First-principles data

At the DFT-PBEsol level, neutral Li at an interstitial site in boron nitride (space group No. 187) (supercell size: 48 atoms) (remark: doubtful) shows a net spin magnetisation per cell of 0.966 μB and a maximum site-projected spin moment of 0.406 μB.

According to HSE06@PBE, a (100)-oriented surface of CsKH2F4 (space group No. 97) (8.9 Å slab) (remark: doubtful: the cells may differ in a second way, such as a distortion that only some of them made, so their differences needn't come from the stated change) has a conduction band minimum below the vacuum level of 0.92 eV.

According to HSE06@PBE, a two-dimensional crystal of rhombohedral tungsten disulfide (1 layer thick) (remark: doubtful: the step to a band edge, which was taken from another method's bands, may not hold here) has a conduction band minimum below the vacuum level of 3.34 eV.

According to DFT-PBEsol, the (110) surface of B2 ScAg (space group Pm-3m) (12.0 Å film) has a calculated VBM–CBM gap of 0.00 eV.

At the DFT-PBEsol level, a (11-20)-oriented surface of ScZnAlO4 (space group No. 160) (8.0 Å slab) shows an average nearest-neighbor distance of 1.892 Å, a film thickness (nucleus to nucleus) of 6.703 Å and a shortest interatomic distance of 1.779 Å.

According to DFT-PBE, InGa2P2As (space group No. 44) has a hole conductivity effective mass (directional harmonic mean) of 0.106 m_0, a Hill-averaged shear modulus G_H of 39.80 GPa and a VRH-averaged elastic modulus E of 99.11 GPa.

According to DFT-PBE, the (0001) surface of Ni3S2 (space group R32) (9.3 Å film) has a density of electronic states g(E) within roughly 0.2 eV on either side of the Fermi level of 0.869 states/eV per atom.

At the DFT-PBE level, La2MnFeSi2 (space group No. 115) shows a magnetic moment of 0.34 μB/atom.

When Au (Fm-3m) is measured, the shear modulus is 28 GPa (hard), the Young's modulus is 80 GPa (fcc, 298 K), the C11 is 186 GPa (fcc), the C12 is 157 GPa (fcc, single crystal, 298 K) and the C44 is 42 GPa (cubic, single crystal, 296.5 K). At the DFT-PBE level, Au (space group Fm-3m) shows a density of electronic states g(E) within roughly 0.4 eV on either side of the Fermi level of 0.312 states/eV per atom, a Hill-averaged shear modulus G_H of 18.61 GPa, a VRH-averaged elastic modulus E of 53.47 GPa, a stiffness matrix element C11 of 155.1 GPa, a stiffness matrix element C12 of 133.1 GPa and a stiffness matrix element C44 of 26.46 GPa.

According to DFT-PBE, a Ta-on-W substitution (site 3 of 3) in W5Ge2Si8 (space group No. 12) (doped with 10% tantalum) has a density of electronic states g(E) within roughly 0.4 eV on either side of the Fermi level of 0.205 states/eV per atom.

At the DFT-HSE06 level, a (010)-oriented surface of TiGeO4 (space group No. 65) (6.4 Å slab) shows a conduction band minimum below the vacuum level of 5.63 eV.

At the PBE+D3(BJ) level, a sheet of HfNI (space group R-3m) (2 layers) shows a conduction band minimum below the vacuum level of 4.00 eV.

According to DFT-r2SCAN, the neutral Ru self-interstitial in Zr4Ru2N (space group No. 227) (supercell size: 28 atoms) has a max. displacement of host atoms of 0.984 Å.

According to PET-OMat-S (machine-learned potential), Fe6Co4NiPd (space group No. 139) has a Hill-averaged shear modulus G_H of 66.27 GPa, a VRH-averaged elastic modulus E of 176.0 GPa, a maximum phonon frequency at Γ (simulation cell) of 307.4 cm^-1 and a mixing enthalpy with respect to P4/mmm Fe3Co2Ni and P4/mmm Fe3Co2Pd of 9.616 meV/atom.

At the PBEsol+D3(BJ) level, a (100)-oriented surface of MgPbO2 (space group No. 129) (8.0 Å slab) shows a calculated VBM–CBM gap of 0.31 eV.

At the rSCAN level, a (010)-oriented surface of hafnium titanate (space group No. 18) (5.1 Å slab) shows a VBM depth below vacuum of 7.08 eV.

According to LAK, the neutral Mg self-interstitial in rock-salt magnesium sulfide (Mg-rich limit, 54-atom supercell) (remark: doubtful: it includes the strain energy of another functional's geometry) has an energy of formation of 6.00 eV.

At the DFT-PBEsol level, a Sb-on-Si substitution in NbTi3Si2Ge2 (space group No. 47) (doped with 12.5% antimony) shows a density of electronic states g(E) within roughly 0.4 eV on either side of the Fermi level of 0.594 states/eV per atom.

According to DFT-PBEsol, a Ge-on-In substitution in In2AlSb3 (space group No. 119) (doped with 25% germanium) has a calculated energy gap between occupied and unoccupied states of 0.000 eV.

At the DFT-PBEsol level, a (001) slab of zinc tungstate (thickness: approx. 7 Å) shows a calculated direct band gap of 2.228 eV.

According to BLYP+D3(BJ)+SOC, Cd4TeSe3 (space group P-43m) has a mixing enthalpy with respect to F-43m CdTe and F-43m CdSe of 9.023 meV/atom.

According to r2SCAN+D3(BJ)-ATM, zinc silicon nitride (space group No. 156) has a stiffness matrix element C44 of 78.38 GPa.

At the DFT (LDA) level, a C-on-N substitution (site 1 of 8) in Ge2SiN4 (space group No. 6) (1-in-16 replacement) (remark: doubtful) shows a net spin magnetisation per cell of 0.499 μB and a maximum site-projected spin moment of 0.175 μB.

In experiments on PbSe (Fm-3m), the electron affinity is 4.2 eV. At the DFT-PBEsol level, a (001)-oriented surface of rock-salt lead selenide (9.2 Å slab) shows a conduction band minimum below the vacuum level of 3.77 eV.